- triclinic FeNi₃Pt (space group No. 2): r2SCAN elastic constant (C44) 88.9 GPa, elastic constant (C55) 91.5 GPa, elastic constant (C66) 76.7 GPa, elastic constant (C14) 6.6 GPa, elastic constant (C15) -0.2 GPa, elastic constant (C16) 30.8 GPa
- monoclinic Cu₂MgSiSe₂S₂ (space group No. 5): r2SCAN elastic constant (C46) 0.8 GPa
- monoclinic ordered Mg₀.₈Zn₀.₂O (space group No. 12): r2SCAN elastic constant (C46) 20.3 GPa
- monoclinic YMnO₃ (space group No. 11): r²SCAN+U elastic constant (C11) 209 GPa, elastic constant (C12) 100 GPa, elastic constant (C13) 94.5 GPa, elastic constant (C22) 331 GPa, elastic constant (C23) 82.0 GPa, elastic constant (C33) 184 GPa